{"compound": "Al3B3N3P2Sb", "space_group": "P31m", "method": "RPA@r²SCAN", "mixing energy relative to AlBNP and AlBNSb in the P3m1 structure [meV/atom]": 2.592}
{"compound": "Al3B3N3PSb2", "space_group": "P31m", "method": "vdW-DF3-opt2", "mixing energy relative to AlBNP and AlBNSb in the P3m1 structure [meV/atom]": -2.629}